Computed values

Formula	System	Theory	Remark	Indium-115 quadrupolar coupling C_Q [MHz]
amorphous InGaZnO$_{4}$ with a low mass density of 5.24 g cm⁻³	In atom (bonded to 5 O; 3.94 Å from the defect) at interstitial H (charge -1; as H on metal; nearest metals In at 1.8 Å, In at 2.8 Å, Ga at 3.0 Å, Zn at 3.2 Å and In at 3.3 Å)	HSE06 on r2SCAN geometries	such values missed their lab check, which had only other elements; a learned potential made the glass; usually not the lowest form at this charge; includes a lasting rearrangement of the glass	-273